crystal & space group & case & functional & remark & result \\
\hline
hafnium zirconium oxide HfZrO$_{4}$ & Pc & Ti$_\text{Hf}$–H$_\text{i}$ center, polar orthorhombic phase, Hf and Zr in alternate (001) planes, charge +1, atom: O with 1 H at 0.97 Å, 1 Ti at 2.12 Å, 1 Hf at 2.29 Å and 1 Zr at 2.39 Å, 1.0 Å from the defect & r²SCAN ΔSCF & such values missed their lab check & O 1s binding energy shift with respect to the corresponding site in the pristine bulk 2.24 eV; O 1s binding energy minus its site-averaged value in the defect-free lattice 2.02 eV; O 1s initial-state CLS vs. the equivalent site in defect-free bulk 1.72 eV; screening contribution to the O 1s binding-energy shift with respect to the corresponding site in the pristine crystal 0.52 eV \\
Ge(100)-(2×1), with one Cl on each dimer atom & - & O atom (in O4Ru; bonded to Ru, and to Ge of the surface; one of 2 alike) of reacted RuO4 (inserted into a surface bond), coverage 0.78 per nm² & r²SCAN ΔSCF on r²SCAN+rVV10 geometries & not checked against measurements; other products may be lower; less sure, as electrons probably drifted into a level that the hole pulls down & ΔBE(O 1s) vs. O bonded to Ru in RuO$_{4}$(g) -3.31 eV; final-state term of ΔBE(O 1s) vs. gas-phase RuO$_{4}$ (reference O bonded to Ru) -2.29 eV \\
SiO$_{2}$/Si(001) & - & O atom (bonded to 2 Si at 1.63 Å with an angle of 144°; 3.1 Å from the defect's centre; 1.0 Å into the Si from the interface) at a Si dangling bond (backed by three Si, a model of the Pb1 centre) with B in place of the Si (charge -1; spin moment 1 μB; 1.0 Å into the Si from the interface) in a stack & PBEsol ΔSCF on HSE06 geometries & atoms' shifts narrowly missed their lab check; one small model of the interface; the mean of any spin-split line & ΔE$_{B}$(O 1s) relative to the same atom in the defect-free system -0.71 eV \\
amorphous gallium zinc oxide with an atomic Ga:Zn ratio of 1:2 & - & O atom (neighbours Ga at 1.88 Å (which has 4 O), Zn at 1.97 Å (4 O), Zn at 2.02 Å (4 O), Zn at 2.42 Å (5 O)), defect-free quenched configuration #7 & LAK ΔSCF on r²SCAN geometries & not checked against measurements; a learned potential made the glass & core-electron binding energy shift ΔCEBE of O 1s from the O mean in the defect-free film -0.25 eV \\
monoclinic ZrO$_{2}$ & - & F$_\text{O}$–Ti$_\text{Zr}$ center, charge +1, on the O site with 3 Zr at 2.05 to 2.16 Å, atom: O with 1 Ti at 1.88 Å and 2 Zr at 2.17 to 2.21 Å, 1.9 Å from the defect & HSE06 ΔSCF on r²SCAN geometries & such values missed their lab check & O 1s binding energy shift with respect to the corresponding site in the pristine bulk 0.36 eV; O 1s binding energy minus its site-averaged value in the defect-free lattice 0.12 eV \\
α-Al$_{2}$O$_{3}$ & - & Y$_\text{Al}$–Y$_\text{Al}$ center, charge 0, atom: O with 2 Al at 1.81 to 1.94 Å and 2 Y at 2.06 to 2.22 Å, 2.1 Å from the defect & PBEsol ΔSCF on r²SCAN geometries & such values missed their lab check & O 1s BE shift vs. pristine crystal -0.71 eV \\
SiO2 on 4H-SiC(11-20) & - & O atom (bonded to 2 Si at 1.61 to 1.62 Å with an angle of 116°; 4.1 Å from the defect's centre; 1.4 Å into the amorphous SiO2 from the interface) at Si on C's site (charge 0; 2.0 Å into the 4H-SiC from the interface) in a stack & PBEsol ΔSCF on HSE06 geometries & atoms' shifts narrowly missed their lab check; one small model of the interface & ΔE$_{B}$(O 1s) relative to the same atom in the defect-free system -0.35 eV; initial-state component of the O 1s CLS vs. the same atom in the defect-free cell -0.84 eV; final-state term of ΔE$_{B}$(O 1s) relative to the same atom in the defect-free model 0.49 eV \\
a-Al$_{2}$O$_{3}$ on a-SiO$_{2}$ & - & O atom (bonded to 2 Si at 1.62 to 1.63 Å with an angle of 136°; 4.8 Å from the defect's centre; 2.6 Å into the amorphous SiO2 from the interface) at an O vacancy (charge 0; 4.8 Å into the amorphous SiO2 from the interface) in a stack & r²SCAN ΔSCF on HSE06 geometries & atoms' shifts narrowly missed their lab check; one small model of the interface & ΔE$_{B}$(O 1s) relative to the same atom in the defect-free system -0.06 eV \\
hydroxylated h-La$_{2}$O$_{3}$(0001) with 10.0 OH nm⁻² & - & O atom (in C6H19N3OTa; bonded to H and Ta, and to 2 La of the surface; donating an H bond to O) of the adsorbed product of the step O-Ta(NMe2)4* + H2O → O-Ta(NMe2)3(OH)* + HNMe2 (earlier: Ta(NMe2)5 binds at O-H and loses NMe2 as HNMe2), adsorption density 0.83 nm⁻² & r²SCAN ΔSCF on r²SCAN+rVV10 geometries & its lab check passed, but had no case like this; one of several forms of this termination; the surface is metastable, as it has a lower form; the substrate's O line converged slowly; the product may have lower forms; a little less sure, as it converged slowly & O 1s binding energy shift relative to the substrate peak 2.58 eV; relaxation contribution to the O 1s chemical shift with respect to the substrate peak 1.10 eV \\
Al2O3 on Al0.25Ga0.75N(0001) & - & O atom (bonded to 2 Al at 1.84 to 1.87 Å and 1 Ga at 1.85 Å; 3.0 Å from the defect's centre; 0.8 Å into the amorphous Al2O3 from the interface at the Ga face (0001) of Al0.25Ga0.75N) at a Ga dangling bond (backed by three N) with added OH (charge 0; 0.3 Å into the amorphous Al2O3 from the interface at the Ga face (0001) of Al0.25Ga0.75N) in a stack & HSE06 ΔSCF & atoms' shifts narrowly missed their lab check; one small model of the interface; the glass has partly ordered & core-level shift (CLS) of O 1s from its mean binding energy inside the pristine (defect-free) amorphous Al$_{2}$O$_{3}$ -0.26 eV \\
a-In–Ga–Zn–O with cation ratio In:Ga:Zn = 1:2:1 & - & O atom (of a hydroxyl; neighbours Ga at 1.89 Å (which has 4 O), Ga at 1.99 Å (5 O); H at 0.980 Å; 0.98 Å from the defect) at interstitial H (charge -1; as a hydroxyl; nearest metals Ga at 2.4 Å, Ga at 2.4 Å, In at 2.8 Å, Ga at 2.9 Å and Ga at 3.0 Å) & LAK ΔSCF on r²SCAN geometries & a learned potential made the glass; it may ionize in a larger cell; metals trap two of the electrons, and in HSE06 such forms are almost never as stable as charge +1; includes a lasting rearrangement of the glass; without the cell's charged background, about 0.2 eV higher per unit of positive charge & core-electron binding energy shift ΔCEBE of O 1s from the O mean in the defect-free film 2.26 eV \\
amorphous In-Ga oxide (In:Ga = 1:5) & - & O atom (neighbours Ga at 1.93 Å (which has 5 O), Ga at 1.96 Å (4 O), In at 2.10 Å (6 O), In at 2.28 Å (6 O); 3.58 Å from the defect) at an O vacancy (charge +2; the missing O was bonded to 3 Ga; nearest metals Ga at 1.6 Å, Ga at 2.4 Å, Ga at 3.1 Å, In at 3.3 Å and Ga at 3.6 Å) & HSE06 ΔSCF on r²SCAN geometries & not checked against measurements; a learned potential made the glass; includes a lasting rearrangement of the glass; without the cell's charged background, about 0.2 eV higher per unit of positive charge & core-electron binding energy shift ΔCEBE of O 1s from the O mean in the defect-free film 0.21 eV \\
a-In–Ga–Zn–O with cation ratio In:Ga:Zn = 5:1:6 & - & O atom (of those within 4 Å) whose 1s level changes most at an O vacancy (charge 0) & LAK ΔSCF on r²SCAN geometries & not checked against measurements; a learned potential made the glass; some sites may ionize in a larger cell; some sites include a lasting rearrangement of the glass & chemical shift of the O 1s binding energy with respect to its average in the defect-free film, averaged over the 5 O atoms bound to 1 In and 3 Zn 0.06 eV \\
a-In–Ga–Zn–O with cation ratio In:Ga:Zn = 1:3:6 & - & O atom (neighbours Zn at 1.93 Å (which has 4 O), Zn at 1.96 Å (4 O), Zn at 1.99 Å (4 O), Zn at 2.04 Å (4 O)), defect-free quenched configuration #6 & r²SCAN ΔSCF & not checked against measurements; a learned potential made the glass & core-electron binding energy shift ΔCEBE of O 1s from the O mean in the defect-free film 0.10 eV \\
amorphous indium zinc oxide with an atomic In:Zn ratio of 1:3 & - & O atom (of a hydroxyl; neighbours Zn at 2.03 Å (which has 5 O), In at 2.23 Å (5 O); H at 0.977 Å; 0.98 Å from the defect) at two interstitial H from a split H2 (charge 0; as one H on metal and a hydroxyl; the metals nearest to either H are Zn at 1.6 Å, Zn at 1.7 Å, Zn at 2.5 Å, Zn at 2.5 Å and In at 2.7 Å) & LAK ΔSCF on r²SCAN geometries & a learned potential made the glass; includes a lasting rearrangement of the glass & core-electron binding energy shift ΔCEBE of O 1s from the O mean in the defect-free film 1.23 eV \\
amorphous InGaZnO$_{4}$ quenched at 3 K/ps & - & hydroxyl's O at an O vacancy holding two H (charge +2) & r²SCAN ΔSCF & a learned potential made the glass; without the cell's charged background, about 0.2 eV higher per unit of positive charge; some sites include a lasting rearrangement of the glass & average O 1s binding energy shift of 8 sites with respect to the O average in the defect-free film 1.40 eV; shift in O 1s core-electron binding energy (ΔCEBE) from the O average of the film without defects, minimum of 8 sites 0.65 eV; E$_{b}$(O 1s, highest of 8 sites) − E$_{b}$(O 1s, defect-free film mean) 1.95 eV \\